First-principles data

isolated HfO2(100) slab of 8 cation layers cleaved from the bulk polar orthorhombic Pmn21 phase, indexing cell 3.4 Å × 5.1 Å × 3.8 Å, H2O uptake of 2 per 39 Å² per side by LDA on r2SCAN+rVV10 geometries (remark: not checked against measurements) -> E_form from bulk monoclinic P21/c and free molecular H2O at 0 K 173.4 meV per cation, ΔE_bulk of the parent phase relative to the m-phase (P21/c) 101.0 meV per cation